Formula, Symmetry, Theory, Remark, ΔE relative to P3̄m1 [meV/atom]
Br₃CsK₂, I4/mmm, rev-vdW-DF2, -, 23.22
AgScTe₂, P4̄m2, LDA (VWN), doubtful: it includes the strain energy of another functional's geometry, 75.01
Hf₂N, I4₁/amd, HSE12s, doubtful: it includes the strain energy of another functional's geometry, 44.89
MgO₃Zn₂, Imm2, optB88-vdW, -, 8.99
La₂O₃, R3̄, HISS, doubtful: it includes the strain energy of another functional's geometry, 96.85
Ag₂Se₂Sr, R3̄m, BLYP, -, 63.97